Calculated properties

* fcc Cu Σ29(520)/[001] symmetric tilt boundary: PBEsol (remark: not checked against measurements) work of separation, W_sep 2.93 J/m²
* electron-attachment-induced fragmentation of vapor-phase InBr3 into InBr2⁻ and neutral Br: B2GP-PLYP-D3(BJ)//ωB97X-D3(BJ) (remark: not checked against measurements) thermochemical threshold at 0 K -0.21 eV
* zinc-blende Si0.5Ge0.5, V_Si–P_Ge center, an ordered alloy, charge -1, spin 1, about C3v symmetry, nucleus: Si with 4 Ge at 2.40 Å, 6.17 Å from the atom with the most spin, mean of 3 alike: HSE06 (remark: the ground state is unsure) local spin population from Voronoi analysis 0.011 electrons, atomic s spin population ρ_s (PAW sphere) 0.001 electrons, integrated p spin density inside the atomic PAW sphere 0.004 electrons
* gas-phase dissociative ionization e⁻ + SeCl(NEtMe) → Se(NEtMe)⁺ + Cl + 2 e⁻: ωB97M-V//ωB97X-D3(BJ) (remark: not checked against measurements) thermochemical threshold at 0 K 10.18 eV
* diamond (C), Zn_i, charge state +2: PBEsol (partly with r²SCAN force constants) + T-matrix (remark: not checked against measurements; from a small supercell, whose images affect the defect strongly) resonant frequency of phonon–defect scattering 4.3 THz
* cubic SiC (F-43m), N substituting for Si at an extrinsic stacking fault (ESF) on (111), charge state +1: PBEsol on r²SCAN geometries (remark: not checked against measurements) dopant segregation energy at the site closest to the fault plane, taken from the side of the polar fault with the lower dopant energy, negative values meaning segregation is favored 0.141 eV, minimum segregation energy over sites near the planar fault, for the side of the polar fault on which the defect has the lower energy, negative if bound to the fault -0.003 eV
* Ga2O3 (amorphous), O atom (bonded to 3 Ga; to 4 Ga without the defect; 3.02 Å from the defect) at interstitial H (charge -1; as a hydroxyl; nearest metals Ga at 2.6 Å, Ga at 2.6 Å, Ga at 2.8 Å, Ga at 2.8 Å and Ga at 2.9 Å): r2SCAN (remark: such values missed their lab check; a learned potential made the glass; metals trap two of the electrons, and in HSE06 such forms are almost never as stable as charge +1) ¹⁷O quadrupole coupling C_Q (eQV_zz/h) -3.41 MHz, asymmetry parameter η of the electric field gradient tensor 0.76
* wurtzite GaN (P63mc), Sb on N's site, charge 0, atom: Sb with 4 Ga at 2.37 to 2.38 Å, part of the defect: r²SCAN ΔSCF (remark: such values missed their lab check, which had only other elements) Sb 3d XPS chemical shift vs. Sb on the Ga site (q = +2) -4.64 eV, initial-state contribution to the Sb 3d core-level shift relative to substitutional Sb on the Ga site in charge state +2 -4.30 eV, final-state relaxation contribution to the Sb 3d BE shift (reference: Sb on the Ga sublattice at charge +2) -0.34 eV
* gaseous NiH(acac), name: (acetylacetonato)hydridonickel: r²SCAN-D4//ωB97X-D3(BJ) (remark: the singlet is spin-contaminated, so the true gap may differ much) singlet–triplet electronic energy gap (E_S − E_T) 0.31 eV
* atomic C adlayer on Al/Co-terminated CoAl(110), supercell area of 0.91 nm²: optB88-vdW//rev-vdW-DF2 (remark: not checked against measurements; the program warned about an electronic state) adsorbate formation energy averaged over the layer, 8.8 nm⁻², with chemical potentials set by CH4(g) and H2(g) 2.45 eV
* a-In–Ga–Zn–O with cation ratio In:Ga:Zn = 1:4:1, O atom (neighbours Ga at 1.91 Å (which has 5 O), Ga at 1.98 Å (6 O), In at 2.13 Å (5 O); 2.95 Å from the defect) at an O vacancy holding one H (charge -1; as H on metal; the missing O was bonded to 3 Ga; nearest metals Ga at 1.8 Å, Ga at 2.2 Å, Ga at 2.4 Å, Ga at 2.8 Å and Zn at 3.2 Å): r2SCAN (remark: not checked against measurements; a learned potential made the glass; it may ionize in a larger cell; metals trap two of the electrons, and in HSE06 such forms are almost never as stable as charge +1; without the cell's charged background, about 0.2 eV higher per unit of positive charge; with the core hole its sign may differ) initial-state O 1s binding energy relative to the average for oxygen in the defect-free film -0.20 eV, O 1s binding energy shift without final-state effects, relative to the same atom in the absence of the defect -0.70 eV
* reduced-density amorphous InGaZnO4 (ρ = 4.75 g cm⁻³), Ga atom (bonded to 4 O; 3.15 Å from the defect) at an O vacancy holding one H (charge -1; as H on metal; the missing O was bonded to 3 In; nearest metals In at 2.0 Å, In at 2.2 Å, In at 2.3 Å, Ga at 3.2 Å and Zn at 3.6 Å): LAK on r²SCAN geometries (remark: such values missed their lab check; a learned potential made the glass; it may ionize in a larger cell; metals trap two of the electrons, and in HSE06 such forms are almost never as stable as charge +1) ⁷¹Ga quadrupolar coupling constant C_Q -14.9 MHz